Calculations on an MFM capacitor at V = 0 (film: Pca21 Hf$_{0.5}$Zr$_{0.5}$O$_2$ (001), both electrodes: Mo (110)) (8 cation layers thick, ordered alloy, bcc Mo strained to match the film, abrupt interfaces, single domain, polarization relative to cubic fluorite, 1/2 extra N per outermost cation at the top interface, P pointing toward that interface) with r2SCAN+rVV10 (remark: not checked against measurements; includes any change in the interface's reconstruction) yield an uncorrected reaction energy for N uptake by the stoichiometric interface from N$_2$ at 0 K of -2.34 eV per N added.